Formula	System	Method	Remark	Result
amorphous HfO$_2$ surface bearing 6.7 OH groups per nm²	reaction O-H* + SiMe2(nOct)(NMe2) → O-SiMe2(nOct)* + HNMe2 (SiMe2(nOct)(NMe2) = (dimethylamino)dimethyl(octyl)silane), 2.39 nm² slab cell, gas phase at 10 Pa	transition-state theory on ωB97M-V//r2SCAN+rVV10	not checked against measurements; one patch of a glass that a learned potential made	Arrhenius activation energy for product desorption into the gas phase at 250 °C 0.62 eV; log10 of the desorption rate constant of the gaseous product in s⁻¹ at 250 °C 10.3
OH/H-terminated Si(100)-(2×1) (one of each per dimer, all OH on the same side of the dimer row)	reaction O-H* + Ru(tmm)(CO)3 → O-Ru(CO)3(tmm·H)* (Ru(tmm)(CO)3 = tricarbonyl(trimethylenemethane)ruthenium) at a full inhibitor layer of (dimethylamino)trimethylsilane (bound by SiMe3(NMe2) + H* → SiC3H9* + C2H7N; 3.4 per nm²), less one molecule per cell,, 1.18 nm² slab cell, gas phase at 10 Pa	transition-state theory on HSE06-D3(BJ)//r2SCAN+rVV10	not checked against measurements; with estimated vibrations	lg(k/s⁻¹) for the reaction starting from the adsorbed state, 250 °C -3.8
clean TiN(100)	MoCl5 adsorbed on a full inhibitor layer of butylamine (bound by BuNH2 → C4H10N* + ½ H2; 5.6 per nm²), less one molecule per cell,, surface cell area 1.78 nm²	optB88-vdW//r2SCAN+rVV10	not checked against measurements	adsorption energy for molecular (undissociated) adsorption, negative if favourable -2.86 eV
bare TaN(100) (cubic, distorted)	reaction Ru(EtCp)(dmpd) → Ru(EtCp)* + dmpd* (Ru(EtCp)(dmpd) = (2,4-dimethylpentadienyl)(ethylcyclopentadienyl)ruthenium), surface cell area 1.54 nm²	optB88-vdW//r2SCAN+rVV10	r2SCAN+rVV10 missed its lab check on barriers; a higher saddle may lie on the way; a structure isn't fully relaxed; an unconfirmed saddle; crowded by its periodic images; its electronic state is in doubt; the adsorbed molecule has a nearly broken bond; the ideal slab's distortion is peculiar to this cell	activation barrier from the adsorbed state 1.83 eV
amorphous Al$_2$O$_3$ surface bearing 7.2 OH groups per nm²	reaction O-[C3H9Si]* + MoO2(acac)2 → O-MoO(acac)2(O[C3H9Si])* (MoO2(acac)2 = bis(acetylacetonato)dioxomolybdenum) at a full inhibitor layer of (dimethylamino)trimethylsilane (bound by SiMe3(NMe2) + H* → SiC3H9* + C2H7N; 2.7 per nm²), less one molecule per cell,, 1.11 nm² slab cell, gas phase at 10 Pa	transition-state theory on rev-vdW-DF2//r2SCAN+rVV10	not checked against measurements; an unconfirmed saddle; crowded by its periodic images; one patch of a glass that a learned potential made; the slab has a lower form; with estimated vibrations	lg(r$_{net}$ / s⁻¹) per site, competing pathways excluded, T = 150 °C -19.1; lg(r$_{net}$ / s⁻¹) per site, competing pathways excluded, T = 250 °C -16.1; lg(r$_{net}$ / s⁻¹) per site, competing pathways excluded, T = 350 °C -14.1
clean Ru(0001)	reaction HfCp(NMe2)3 → C11H22HfN3* + H* (by C-H scission; HfCp(NMe2)3 = (cyclopentadienyl)tris(dimethylamido)hafnium) at a full inhibitor layer of butyltrihydroxysilane (bound by Si(nBu)(OH)3 → SiC4H11O3* + ½ H2; 5.1 per nm²), less one molecule per cell,, 1.57 nm² slab cell, gas phase at 10 Pa	transition-state theory on optB88-vdW//r2SCAN+rVV10	not checked against measurements; a higher saddle may lie on the way; an unconfirmed saddle; the reference layer relaxed to a lower form; with estimated vibrations	lg(k/s⁻¹) for the reaction starting from the adsorbed state, 250 °C -17.5
clean Cu(100)	reaction Ru(EtCp)2 → Ru(EtCp)* + EtCp* (Ru(EtCp)2 = bis(ethylcyclopentadienyl)ruthenium), surface cell area 1.01 nm²	RPBE//r2SCAN+rVV10	not checked against measurements	reaction energy to the adsorbed products relative to the separated reactants (annealed surface) 1.21 eV
bare W(110)	tetrakis(dimethylamido)hafnium adsorbed on a full inhibitor layer of pentanenitrile (bound by BuCN → C5H8N* + ½ H2; 2.7 per nm²), less one molecule per cell,, 1.48 nm² cell	transition-state theory on rev-vdW-DF2//r2SCAN+rVV10	not checked against measurements; its electronic state is in doubt; with estimated vibrations	Arrhenius parameter E$_a$ of molecular desorption at 250 °C 0.78 eV; lg(k$_{des}$/s⁻¹), molecular desorption, T = 150 °C 9.8; lg(k$_{des}$/s⁻¹), molecular desorption, T = 250 °C 11.6; lg(k$_{des}$/s⁻¹), molecular desorption, T = 350 °C 12.8
amorphous SiO$_2$ surface bearing 4.1 OH groups per nm²	reaction O-H* + SiHCl3 → O-SiHCl2* + HCl, 1.45 nm² slab cell, gas phase at 10 Pa	transition-state theory on ωB97M-V//r2SCAN+rVV10	r2SCAN+rVV10 missed its lab check on sticking probabilities; a lower path may exist; one patch of a glass that a learned potential made; the adsorbed and transition states count from slightly different forms of the surface; the reference surface relaxed to a lower form; the slab has a lower form	lg(r$_{net}$ / s⁻¹) per site, competing pathways excluded, T = 150 °C -4.5
Cu2O(100) with 5.6 bridging OH per nm² (a model of copper's native oxide), carrying the product of Mo(cht)(CO)3 → Mo(cht)(CO)2* + CO	reaction Mo(cht)(CO)2* + H2 → MoH(CO)2(cht·H)*, 1.43 nm² cell	r2SCAN+rVV10	not checked against measurements; the reference surface relaxed to a lower form	activation barrier from the adsorbed state 1.17 eV; E$_{TS}$ relative to the separated reactants 1.07 eV; E(adsorbed products) − E(separated reactants) 0.47 eV
bare W-terminated WC(0001)	reaction [C6H5N]H* + Hf(NMe2)4 → [C6H5N]Hf(NMe2)3* + HNMe2 (Hf(NMe2)4 = tetrakis(dimethylamido)hafnium) at a full inhibitor layer of aniline (bound by aniline → C6H6N* + ½ H2; 3.4 per nm²), 0.88 nm² slab cell, gas phase at 10 Pa	transition-state theory on rev-vdW-DF2//r2SCAN+rVV10	not checked against measurements; crowded by its periodic images; the layer has a lower form; with estimated vibrations	lg(r$_{net}$ / s⁻¹) per site, competing pathways excluded, T = 150 °C 0.3; lg(r$_{net}$ / s⁻¹) per site, competing pathways excluded, T = 250 °C -1.1; lg(r$_{net}$ / s⁻¹) per site, competing pathways excluded, T = 350 °C -2.0
amorphous Si3N4 with 4.3 NH2 and 4.3 NH per nm²	reaction N-H* + Hf(NMe2)4 → N-Hf(NMe2)3* + HNMe2 (Hf(NMe2)4 = tetrakis(dimethylamido)hafnium) at a full inhibitor layer of benzoic acid (bound by PhCOOH + NH2* → C7H5O2* + NH3; 4.3 per nm²), 1.16 nm² cell, gas at 10 Pa	transition-state theory on r2SCAN+rVV10	not checked against measurements; from a constrained structure, not a true saddle; its edge-sharing tetrahedra may be unusually reactive; one patch of a glass that a learned potential made; the final products' energy is unknown; the slab has a lower form; with estimated vibrations	lg(r$_{net}$ / s⁻¹) per site, competing pathways excluded, T = 150 °C -93.0; lg(r$_{net}$ / s⁻¹) per site, competing pathways excluded, T = 250 °C -76.5; lg(r$_{net}$ / s⁻¹) per site, competing pathways excluded, T = 350 °C -65.3
(0001)-oriented wurtzite ZnO with a hydroxyl-terminated surface carrying 5.6 bridged OH groups/nm²	Mo(CO)6 adsorbed, 1.08 nm² slab cell, gas phase at 10 Pa	transition-state theory on ωB97M-V//r2SCAN+rVV10	not checked against measurements; the polar slab has an unscreened field	log₁₀ of the equilibrium fractional surface coverage of the undissociated molecule at 250 °C, reactions excluded -8.1
amorphous MoO3 with 4.1 OH per nm² (a model of molybdenum's native oxide), carrying the product of Ru(dmbd)(CO)3 → Ru(dmbd)(CO)2* + CO	reaction Ru(dmbd)(CO)2* + H2 → Ru(dmbd)(CO)(H2)* + CO, 1.46 nm² cell, gas at 10 Pa	transition-state theory on r2SCAN+rVV10	not checked against measurements; from a constrained structure, not a true saddle; its electronic state is in doubt; one patch of a glass that a learned potential made; the precursor's own reaction is doubtful; with estimated vibrations	log10 of the attempt frequency for reaction from the adsorbed state in s⁻¹ at 250 °C 14.0; lg(k/s⁻¹) for the reaction starting from the adsorbed state, 250 °C 1.0
clean NiSi(010) (Pnma setting, b the shortest axis)	reaction C4H9S* → C4H9* + S* at a full inhibitor layer of butanethiol (bound by BuSH → C4H9S* + H*; 4.4 per nm²), surface cell area 1.13 nm²	transition-state theory on rev-vdW-DF2//r2SCAN+rVV10	r2SCAN+rVV10 missed its lab check on layers' densities and losses; a lower path may exist; the loss may only thin the layer; the product can fall back, so it assumes a further step that takes 1 s; the products may lie far above their lowest places; the slab has a lower form; with estimated vibrations	lg(r$_{net}$ / s⁻¹) per site, competing pathways excluded, T = 150 °C 0.0; lg(r$_{net}$ / s⁻¹) per site, competing pathways excluded, T = 250 °C 0.0; lg(r$_{net}$ / s⁻¹) per site, competing pathways excluded, T = 350 °C 0.0; lg(r$_{net}$ / s⁻¹) per site, competing pathways excluded, T = 450 °C 0.0
bare Mo(110)	reaction MoO2Cl2 → MoO2Cl2* (between the inhibitors) at a full inhibitor layer of CF3C2H4SH (bound by CF3C2H4SH → C3H4SF3* + ½ H2; 5.9 per nm²), 1.54 nm² cell, gas at 10 Pa	transition-state theory on r2SCAN+rVV10	not checked against measurements; from a constrained structure, not a true saddle; other bonds change too; the inhibitors move aside, over an unknown barrier; the top may be a constrained point on the way into the layer; with estimated vibrations	lg(r$_{net}$ / s⁻¹) per site, competing pathways excluded, T = 250 °C -27.5; lg(r$_{net}$ / s⁻¹) per site, competing pathways excluded, T = 400 °C -21.5; lg(r$_{net}$ / s⁻¹) per site, competing pathways excluded, T = 550 °C -17.6